compound, symmetry, case, functional, remark, formation energy [eV]
hexagonal Sc5As3, P6_3/mcm, "neutral Sc monovacancy (8-fold site), 48-atom cell, Sc-rich", PET-OMAD-S (machine-learned potential), -, 1.22
CoGeTe, Pbca, "neutral Co vacancy, 24-atom cell, from the pure elements", optPBE-vdW, doubtful: it includes the strain energy of another functional's geometry, 1.77
Sn2Si5CGe6, P1, "neutral Si vacancy (site 2 of 3), 42-atom cell, from the pure elements", r²SCAN, doubtful, 2.44
Hf4Ru7Si6, Im-3m, "neutral Hf vacancy, 34-atom cell, from the pure elements", r²SCAN, -, 4.69
triclinic lanthanum titanium trioxide, P-1, "neutral La self-interstitial, 30-atom cell, from the pure elements", HSE06, doubtful: it includes the strain energy of another functional's geometry, 1.59
Sb4STe5, -, "neutral Te vacancy (site 5 of 5) in a sheet, 20-atom cell, from the pure elements", BLYP, doubtful: it includes the strain energy of another functional's geometry, 0.83
tetragonal Ga2PAs, P-4m2, "neutral Ga monovacancy (next to 4 P), 32-atom cell, from the pure elements", r²SCAN, doubtful, 4.45
Hf5TaRu6, Immm, "neutral Hf-on-Ru antisite (next to 6 Hf, 6 Ru and 2 Ta), 24-atom cell, from the pure elements", PET-OMAD-S (machine-learned potential), -, 2.65
TaSi2C3, Cm, "neutral Ta-on-Si antisite (site 3 of 4), 36-atom cell, from the pure elements", OFR2, doubtful: it includes the strain energy of another functional's geometry, 0.71
tetragonal Ga4RhIr2, I4/mmm, "neutral Ga-on-Rh antisite, 28-atom cell, from the pure elements", PBEsol, -, 2.28
cubic Mn4MoV, F-43m, "neutral Mo monovacancy, 24-atom cell, from the pure elements", LDA, doubtful: it includes the strain energy of another functional's geometry, 4.03
Y2Ir3Zn, R-3m, "neutral Ir-on-Zn antisite, 24-atom cell, from the pure elements", HSE06, doubtful: it includes the strain energy of another functional's geometry, -0.48